According to HSE06 on r²SCAN+rVV10 geometries, Hf0.5Zr0.5O2 + 6.25 at.% Ho (cation basis), orthorhombic Pbca, antipolar, with 1.56% of O sites empty to balance the dopant charge (stress-free, one quasi-random Hf15Zr15Ho2O63 cell) (remark: not checked against measurements; 4f levels left out) has a ΔE_HOMO relative to the polar Pca2_1 phase, aligned at the anions of -0.09 eV and a conduction band edge relative to that of the polar Pca21 phase, with levels aligned at the anions of 0.04 eV.
At the HSE06 on r²SCAN+rVV10 geometries level, ZrO2 in the monoclinic P21/c phase, Ta substituting on 6.25% of cation sites and N on 3.12% of anion sites (stress-free, one quasi-random Zr30Ta2O62N2 cell) (remark: not checked against measurements) shows a ΔE_HOMO relative to the polar Pca2_1 phase, aligned at the anions of -0.04 eV and a conduction band edge relative to that of the polar Pca21 phase, with levels aligned at the anions of -0.18 eV.
According to HSE06 on r²SCAN+rVV10 geometries, antipolar o-ZrO2 (Pbca) with 12.5% of cation sites occupied by La and 6.25% by Mo (stress-free, one quasi-random Zr26La4Mo2O64 cell) (remark: not checked against measurements) has a ΔE_HOMO relative to the polar Pca2_1 phase, aligned at the anions of 0.07 eV and a conduction band edge relative to that of the polar Pca21 phase, with levels aligned at the anions of -0.05 eV.
At the HSE06 on r²SCAN+rVV10 geometries level, Hf0.75Zr0.25O2 + 6.25 at.% Gd (cation basis), orthorhombic Pbca, antipolar, with 1.56% of O sites empty to balance the dopant charge (stress-free, one quasi-random Hf23Zr7Gd2O63 cell) (remark: not checked against measurements; 4f levels left out) shows a ΔE_HOMO relative to the polar Pca2_1 phase, aligned at the anions of -0.12 eV and a conduction band edge relative to that of the polar Pca21 phase, with levels aligned at the anions of 0.39 eV.
At the HSE06 on r²SCAN+rVV10 geometries level, tetragonal (P42/nmc) HfO2 with Al on 6.25% of the cation sites, Gd on 6.25% of the cation sites and compensating vacancies on 3.12% of the O sites (stress-free, one quasi-random Hf28Al2Gd2O62 cell) (remark: not checked against measurements; the polar phase is strongly distorted; the tetragonal cell is distorted, and is tetragonal only on average; 4f levels left out) shows a ΔE_HOMO relative to the polar Pca2_1 phase, aligned at the anions of -0.02 eV and a conduction band edge relative to that of the polar Pca21 phase, with levels aligned at the anions of 0.11 eV.
According to HSE06 on r²SCAN+rVV10 geometries, Hf0.5Zr0.5O2 in the monoclinic P21/c phase, Ta substituting on 12.5% of cation sites and N on 6.25% of anion sites (stress-free, one quasi-random Hf14Zr14Ta4O60N4 cell) (remark: not checked against measurements) has a ΔE_HOMO relative to the polar Pca2_1 phase, aligned at the anions of -0.14 eV and a conduction band edge relative to that of the polar Pca21 phase, with levels aligned at the anions of -0.04 eV.
At the HSE06 on r²SCAN+rVV10 geometries level, antipolar orthorhombic (Pbca) ZrO2 with La on 9.38% of the cation sites and V on 9.38% of the cation sites (stress-free, one quasi-random Zr26La3V3O64 cell) (remark: not checked against measurements; the polar phase is strongly distorted) shows a ΔE_HOMO relative to the polar Pca2_1 phase, aligned at the anions of 0.35 eV and a conduction band edge relative to that of the polar Pca21 phase, with levels aligned at the anions of -0.39 eV.
According to HSE06 on r²SCAN+rVV10 geometries, monoclinic (P21/c) HfO2 with Si on 3.12% of the cation sites and Ce on 3.12% of the cation sites (stress-free, one quasi-random Hf30SiCeO64 cell) (remark: not checked against measurements) has a ΔE_HOMO relative to the polar Pca2_1 phase, aligned at the anions of 0.01 eV and a conduction band edge relative to that of the polar Pca21 phase, with levels aligned at the anions of 0.14 eV.
According to HSE06 on r²SCAN+rVV10 geometries, antipolar orthorhombic (Pbca) Hf0.25Zr0.75O2 with Ti on 6.25% of the cation sites (stress-free, one quasi-random Zr23Hf7Ti2O64 cell) (remark: not checked against measurements) has a ΔE_HOMO relative to the polar Pca2_1 phase, aligned at the anions of -0.12 eV and a conduction band edge relative to that of the polar Pca21 phase, with levels aligned at the anions of -0.13 eV.
According to HSE06 on r²SCAN+rVV10 geometries, tetragonal P42/nmc HfO2 co-doped with Al on 6.25% of cation sites and H on 3.12% of anion sites (stress-free, one quasi-random Hf30Al2O62H2 cell) (remark: not checked against measurements) has a ΔE_HOMO relative to the polar Pca2_1 phase, aligned at the anions of -0.01 eV and a conduction band edge relative to that of the polar Pca21 phase, with levels aligned at the anions of 0.31 eV.
According to HSE06 on r²SCAN+rVV10 geometries, non-polar orthorhombic (Pbcn) ZrO2 with N on 3.12% of the anion sites and Cl on 3.12% of the anion sites (stress-free, Zr32O60N2Cl2 cell) (remark: not checked against measurements) has a ΔE_HOMO relative to the polar Pca2_1 phase, aligned at the anions of -0.28 eV and a conduction band edge relative to that of the polar Pca21 phase, with levels aligned at the anions of 0.18 eV.
At the HSE06 on r²SCAN+rVV10 geometries level, aluminum- and phosphorus-codoped HfO2, space group Pbcn (No. 60), cation-site fractions 3.12% Al and 3.12% P (stress-free, one quasi-random Hf30AlPO64 cell) (remark: not checked against measurements; a more distorted form of the stress-free polar phase is lower) shows a ΔE_HOMO relative to the polar Pca2_1 phase, aligned at the anions of -0.34 eV and a conduction band edge relative to that of the polar Pca21 phase, with levels aligned at the anions of -0.31 eV.
According to HSE06 on r²SCAN+rVV10 geometries, Y-substituted m-phase Hf0.25Zr0.75O2 (P21/c) with an Y cation fraction of 12.5% and a compensating O-vacancy fraction of 3.12% (stress-free, one quasi-random Zr21Hf7Y4O62 cell) (remark: not checked against measurements; a more distorted form of the stress-free polar phase is lower) has a ΔE_HOMO relative to the polar Pca2_1 phase, aligned at the anions of -0.08 eV and a conduction band edge relative to that of the polar Pca21 phase, with levels aligned at the anions of -0.13 eV.